DFT results

- CoFeN2 [P-4m2], +0.8% biaxial strain in the (001) plane: SCAN DOS near EF (about ±0.2 eV) 0.615 states/eV per atom, Fermi velocity averaged over the Fermi surface 3.247 10⁵ m/s
- manganese phosphide Mn2P [No. 189]: LAK DOS near EF (about ±0.2 eV) 0.671 states/eV per atom, spin polarisation of the electronic states near the Fermi level -71.26 %, largest atomic spin magnetic moment 3.161 Bohr magnetons [experimental value: ordered moment = 1.68 μB (hexagonal, for Mn, 4.2 K, Mn II site)]
- B2NP [P-3m1], at 2 GPa: rVV10 DOS near EF (about ±0.2 eV) 0.097 states/eV per atom
- Zn2Ga2Se5 [P-3m1]: PBE+D3(BJ) DOS near EF (about ±0.2 eV) 0.261 states/eV per atom
- silver indium tin antimonide Ag3In3SnSb [No. 25], ε = +2.4% along [010], all other strain components zero: DFT-PBEsol DOS near EF (about ±0.2 eV) 0.381 states/eV per atom, uniaxial stress (tension positive) 2.184 GPa
- Ti-Mo compound TiMo [No. 221]: DFT-PBEsol DOS near EF (about ±0.2 eV) 1.671 states/eV per atom, Fermi velocity averaged over the Fermi surface 4.372 10⁵ m/s, total energy with respect to the C2/m structure -125.5 meV per atom
- strontium vanadium manganese oxide Sr2VMnO6 [No. 123]: DFT-PBEsol DOS near EF (about ±0.2 eV) 0.214 states/eV per atom, spin polarisation of the electronic states near the Fermi level -25.15 %, largest atomic spin magnetic moment 2.745 Bohr magnetons
- W-Rh-Cd compound WRhCd2 [No. 225]: DFT-r2SCAN DOS near EF (about ±0.2 eV) 1.985 states/eV per atom, Fermi velocity averaged over the Fermi surface 1.497 10⁵ m/s